## the reaction chain-C6* → CCCCC* + C* on Al/Sc-terminated Al3Sc(111), chain-C6: a chain of bare carbon atoms
r²SCAN+rVV10//rev-vdW-DF2 results
remark: the same calculation in rev-vdW-DF2 missed its lab check; the surface itself rearranges
forward activation barrier from the adsorbed reactant: 1.45 eV

## α-cristobalite SiO2(101) surface with 4.9 single silanol groups per nm², B atom (bonded to 3 Cl, and to O of the surface) of intact adsorbed BCl3, coverage = 0.61/nm2
PBEsol ΔSCF on r²SCAN+rVV10 geometries results
remark: not checked against measurements
B 1s BE shift from B with 3 bonded Cl neighbors in BCl3 vapor: -1.05 eV

## amorphous MgAl2O4, reaction Al-O + H2O → Al-OH + H-O of one molecule with one Al-O bond, at one 1.83 Å bond picked for a low transition state, with the attacked Al bonded to 4 O, and the leaving O to 3 Al at angles of 112° and 131° to the bond
PBE0-D3(BJ) on r²SCAN+rVV10 geometries results
remark: not checked against measurements; a learned potential made the glass; other bonds change too; the search is unsure in glasses with a metal; includes a lasting rearrangement of the glass
pre-reaction complex (PRC) formation energy from the free gas molecule and the empty glass host: -0.15 eV

## bare Mo(110), H2O adsorbed on a full inhibitor layer of butylphosphonic acid (bound by BuPO3H2 → PC4H10O3* + ½ H2; 5.9 per nm²), 1.54 nm² cell
RPBE//r²SCAN+rVV10 results
remark: r2SCAN+rVV10 missed its lab check on layers' densities and losses; includes a rearrangement of the surface
E_ads of the molecule (negative = bound): 0.13 eV

## a-InGaZnO4 model prepared by cooling at 3 K/ps, O atom (bonded to 3 In and 1 Ga; 3.06 Å from the defect) at an O vacancy (charge +2; the missing O was bonded to 2 In and 1 Zn; nearest metals In at 2.2 Å, Zn at 2.5 Å, Ga at 2.9 Å, In at 3.4 Å and Zn at 3.5 Å)
DFT-r2SCAN results
remark: not checked against measurements; a learned potential made the glass; without the cell's charged background, about 0.2 eV higher per unit of positive charge; with the core hole its sign may differ
initial-state O 1s core-level binding energy shift relative to the O average in the defect-free film: 0.53 eV
defect-induced initial-state shift in the O 1s binding energy of the same atom: 0.28 eV

## gas-phase reaction Ga(SiH3)3 → Ga(SiH3)2 + SiH3
PBE0-D3(BJ) results
interatomic distance from gallium to the silicon atom of the leaving ligand in the reactant: 2.408 Å
cumulative Wiberg-Mayer bond order of the leaving ligand to the remaining fragment: 0.98
relaxed force constant of the bond that breaks: 130 N/m
QTAIM charge of the leaving ligand in the reactant: -0.11 e
electronic dissociation energy to frozen fragments: 279 kJ/mol

## titanium-doped HfO2 in the polar Pca2_1 phase, Ti on 6.25% of cation sites, Hf30Ti2O64 SQS supercell, one configuration, matched to the polar phase's (111) plane at -3% biaxial strain, own lowest-energy orientation
HSE06 on r²SCAN+rVV10 geometries results
remark: not checked against measurements
calculated E_gap (counting any defect levels): 4.76 eV

## 4H-SiC, pair made of a Si vacancy and a N-on-C substitution, 4H polytype, charge -1, spin 1, on the hexagonal site of C and the quasi-cubic site of Si, about Cs symmetry, nucleus: Si with 4 C at 1.82 to 1.90 Å, 1.82 Å from the atom with the most spin, mean of 2 alike, the lower in isotropic coupling's size of 2 such
DFT-HSE06 results
remark: the isotropic part lacks core polarization
A_iso(²⁹Si): 13.8 MHz
A_dip(²⁹Si) (A∥ = A_iso + 2A_dip): 0.13 MHz

## an adlayer of atomic Si on Ni-terminated δ-Ni2Si(100) (axes b < a < c), 1.05 nm² cell
rev-vdW-DF2 results
remark: the surface itself rearranges; at best metastable in rev-vdW-DF2
work function at an adsorbate density of 21.0 nm⁻²: 4.31 eV
average QTAIM (Bader) charge per adsorbate at 21.0 nm⁻²: 0.11 e

## the aqueous conversion of [AgI2(H2O)]⁻ (trigonal planar, singlet) to [AgI2]⁻ (linear, singlet), balanced by liquid water
ωB97M-V/SMD//B3LYP-D4 with 12 explicit outer waters and a learned potential's vibrations results
remark: not checked against measurements; unsure by about 10 kJ/mol
ΔG° at 25 °C: 9.0 kJ/mol

## one F atom on free-standing monolayer h-BN with a four-atom hole (one N and its three neighbours) whose 6 rim atoms are replaced by O, at its landing site
r²SCAN+rVV10 results
harmonic frequency of the adsorbate's highest mode (frozen substrate): 645 cm⁻¹
2nd highest harmonic vibrational frequency of the guest (sheet fixed): 268 cm⁻¹
harmonic wavenumber ν̃ of the 3rd highest guest mode (rigid sheet): 229 cm⁻¹

## amorphous 4:1:1 indium-gallium-zinc oxide, O atom (bonded to 3 In and 1 Zn; 3.03 Å from the defect) at an O vacancy (charge +2; the missing O was bonded to 2 In and 2 Zn; nearest metals In at 2.0 Å, Zn at 2.4 Å, In at 2.7 Å, Zn at 2.8 Å and In at 3.4 Å)
HSE06 on r²SCAN geometries results
remark: such values missed their lab check; a learned potential made the glass; includes a lasting rearrangement of the glass
¹⁷O quadrupole coupling C_Q (eQV_zz/h): 1.91 MHz

## amorphous In-Ga oxide (In:Ga = 1:5), metal with a share of the trapped electrons at an O vacancy (charge 0)
LAK ΔSCF on r²SCAN geometries results
remark: not checked against measurements; a learned potential made the glass
site-averaged In 3d CLS (4 In sites, site BE minus mean In BE in the defect-free film): -0.41 eV
minimum In 3d core-level binding-energy shift over 4 In sites (relative to the In mean in the defect-free film): -0.71 eV
E_b(In 3d, highest of 4 In sites) − E_b(In 3d, defect-free film mean): -0.03 eV
1-sigma scatter of the In 3d core-electron binding energy shift (ΔCEBE) across 4 sites where the atom concerned is indium: 0.28 eV

## the aqueous oxidation of the Si-Si bond of SiF-Si across the dimer of a nine-atom cage cut from Si(100) and capped with H (a cluster model of silicon) by HO2⁻, 3 further explicit waters, etchant at 1 mol/L, multistep oxidation
PBE0-D3(BJ)/SMD//B3LYP-D4 results
remark: this method missed its lab check; the change with temperature is unreliable
log10 of the Eyring rate constant per bond (s⁻¹) at 80 °C and 1 M etchant: 5.3

## a free-standing (001) film of 6 cation layers cut from θ (C2/m) Al2O3, indexed on a 11.8 × 2.9 × 5.6 Å cell, 2×1 cell, with 2 NH3 taken up on each face per 34 Å² cell
one-shot HSE06 on r²SCAN+rVV10 orbitals and geometries results
remark: not checked against measurements; sensitive to the arrangement of H; the k-mesh can miss a band edge
mean IE of the two faces: 6.00 eV
electron affinity E_vac − E_C (avg. of both sides): 0.72 eV
calculated E_gap (counting any surface states): 5.28 eV

## reaction ReBr3(g) → ReBr2(g) + Br(g)
CCSD(T)//ωB97X-D3(BJ) results
remark: not checked against measurements
bond cleavage energy at 0 K: 2.59 eV

## bixbyite In2O3 (Ia-3), Co on In's site, charge 0, spin 2, on the In site with 6 O at a mean 2.18 Å, about S6 symmetry, nucleus: O with 4 In at 2.14 to 2.21 Å, 4.52 Å from the atom with the most spin, mean of 6 alike
DD-PBE0 on HSE06 geometries results
isotropic hyperfine parameter a for ¹⁷O: -0.36 MHz
A_dip(¹⁷O) (A∥ = A_iso + 2A_dip): -0.29 MHz
¹⁷O nuclear quadrupole coupling e²Qq/h: 1.32 MHz
net spin within the atom's Voronoi cell: 0.005 electrons

## baddeleyite-type HfO2, Al-on-Hf substitution, charge 0, spin 1/2, about C1 symmetry, nucleus: Hf with 7 O at 2.04 to 2.29 Å, 2.29 Å from the atom with the most spin
DD-PBE0 on HSE06 geometries results
remark: a lower, rearranged state exists; the isotropic part lacks core polarization
isotropic hyperfine coupling constant of ¹⁷⁷Hf: -13.8 MHz
dipolar ¹⁷⁷Hf hyperfine coupling constant T (A∥ = a_iso + 2T): -0.70 MHz

## gas-phase dissociation GeMeI2 → GeMeI + I
ωB97M-V//ωB97X-D3(BJ) results
remark: not checked against measurements
bond cleavage energy at 0 K: 1.35 eV

## clean NiSi(010) (Pnma setting, b the shortest axis), etch step CF4(g) → CF3 (on 1 Ni) + F (on 1 Si) (CF4 breaking its C-F bond), 1.13 nm² surface cell
RPBE//r²SCAN+rVV10 results
remark: not checked against measurements; the surface is metastable, as it has a lower form
reactant adsorption energy before reaction (negative means binding): 0.11 eV
energy of the product relative to the separated reactants: -0.88 eV

## amorphous 5:1:6 indium-gallium-zinc oxide, O atom (neighbours Zn at 1.99 Å (which has 4 O), In at 2.22 Å (6 O), In at 2.22 Å (3 O), In at 2.27 Å (5 O); 3.18 Å from the defect) at an O vacancy (charge +1; the missing O was bonded to 1 In and 3 Zn; nearest metals In at 2.0 Å, Zn at 2.4 Å, Zn at 2.5 Å, Zn at 2.7 Å and Zn at 3.7 Å)
HSE06 on r²SCAN geometries results
remark: not checked against measurements; a learned potential made the glass; this form is never the stable one in HSE06
¹⁷O a_iso: -37.7 MHz
smallest-magnitude principal value of the ¹⁷O hyperfine tensor: -27.2 MHz
intermediate-magnitude principal component of the oxygen-17 hyperfine interaction: -27.6 MHz
principal value of A(¹⁷O) with the largest magnitude: -58.3 MHz

## amorphous AlN, one Ne atom, at one cell's bottleneck, in a ring of 5 Al and 5 N atoms, centred 1.32 Å from the nearest atom of the undisturbed glass, closest contact Ne to N 2.22 Å, at the transition state
r²SCAN+rVV10 results
remark: a learned potential made the glass; bonds of the glass change
Bader charge on Ne: -0.11 e
Δr_max of the host atoms: 1.44 Å
strain energy stored in the glass: 1.78 eV
residual E_strain (gas removed): 0.04 eV

## coherent rutile TiO2/SnO2 multilayer with periodic (100) stacking, period of 1 + 3 cation planes, relaxed to zero stress, P2, referred to the parent rutile axes
DFT-PBEsol results
remark: the same calculation in PBEsol on the r2SCAN+rVV10 structure missed its lab check
optical dielectric constant along the a axis: 4.85
ε^∞_bb: 4.86
high-frequency relative permittivity parallel to the c axis: 5.31

## surface-bound CH3CHCH2 on silicon-terminated CoSi2(111)
detailed balance with unit sticking on r²SCAN+rVV10//rev-vdW-DF2 results
remark: the same calculation in rev-vdW-DF2 missed its lab check on binding energies
log10 of the desorption rate constant in s⁻¹ at 200 °C: 8.1
log10 of the desorption rate constant in s⁻¹ at 300 °C: 9.7
log10 of the desorption rate constant in s⁻¹ at 400 °C: 10.8

## reaction HfCl(OH)2(g) → Hf(OH)2(g) + Cl(g)
B2GP-PLYP-D3(BJ)//ωB97X-D3(BJ) results
remark: not checked against measurements
bond cleavage energy at 0 K: 5.12 eV

## Si0.5Ge0.5(100)-(2×1), with one H on each dimer atom, after replacing 3.3 H per nm² by Cl, 1.23 nm² surface cell
r²SCAN+rVV10 results
remark: one random arrangement of the alloy; this method missed its lab check on level shifts
change in vacuum level on surface modification, aligned to the potential in the slab interior: 0.65 eV

## Ni(iPr-amd)2 adsorbed on Al/Ni-terminated NiAl(110) precovered with 8.5 H per nm², 1.64 nm² cell, iPr-amd: N,N'-diisopropylacetamidinate
optB88-vdW//rev-vdW-DF2 results
remark: the same calculation in rev-vdW-DF2 missed its lab check on clean surfaces; it binds differently on the clean surface
adsorption energy relative to that on the clean surface (positive = destabilized): 0.90 eV

## Co–Kr pair (neutral atoms, isolated), unrestricted formalism, lowest electronic state obtained
scalar-relativistic r²SCAN results
number of unpaired electrons (n_α − n_β) at r = 0.25 Å: 1
number of unpaired electrons (n_α − n_β) at r = 0.3 Å: 1
number of unpaired electrons (n_α − n_β) at r = 0.35 Å: 1
number of unpaired electrons (n_α − n_β) at r = 0.4 Å: 5
number of unpaired electrons (n_α − n_β) at r = 0.45 Å: 5
number of unpaired electrons (n_α − n_β) at r = 0.5 Å: 1

## a-InZnO (In:Zn = 1:5), O atom (bonded to 5 Zn; 2.62 Å from the defect) at interstitial H (charge -1; as H on metal; nearest metals Zn at 1.6 Å, In at 2.1 Å, Zn at 2.6 Å, Zn at 3.2 Å and Zn at 3.2 Å)
DFT-r2SCAN results
remark: such values missed their lab check; a learned potential made the glass; usually not the lowest form at this charge
¹⁷O quadrupole coupling C_Q (eQV_zz/h): 2.45 MHz
asymmetry η_Q of the quadrupole coupling tensor: 0.20

## RuCl(CO)3 adsorbed on the Ru(0001) surface
rev-vdW-DF2 results
ruthenium–chlorine bond length in the adsorbate: 2.50 Å

## monoclinic Ga2O3, pair made of a Hf-on-Ga substitution and a C-on-O substitution, charge -1, at a 6-fold site of Ga and a 4-fold site of O, C1 symmetry, local vibrational mode: the only one, mainly a stretch of Ga-C
HSE06 at r²SCAN's lattice results
remark: its lab check passed, but had no case like this
ω_harm: 926 cm⁻¹

## H/Si(100)-(2×1) at one H per dimer atom, acetic acid adsorbed, 1.18 nm² supercell
HSE06-D3(BJ)//r²SCAN+rVV10 results
remark: not checked against measurements
E_ads of the molecule (negative = bound): -0.36 eV